SCAN run on tetragonal Ag₂Mg₃Pt (P4/mmm, no. 123) finished: density of states within about 0.2 eV of the Fermi level = 0.310 states/eV per atom
Stillinger-Weber (force field) run on monoclinic Cd₂HgTe₄Zn (Cm, no. 8) finished: lowest optical phonon at the zone centre (negative if imaginary) = 46.97 cm⁻¹
HSE06 hybrid DFT run on rhombohedral Co₆MoNi₃Ti₂ (R3m, no. 160) finished: formation energy = 0.16 eV/atom
DFT (PBEsol) run on tetragonal ditantalum silicide (Ta₂Si) (I4/mcm, no. 140), under uniaxial strain of +2.4% in the [110] direction finished: density of states within about 0.2 eV of the Fermi level = 0.554 states/eV per atom, energy relative to the unstrained cell = 8.463 meV/atom, uniaxial stress, positive in tension = 7.167 GPa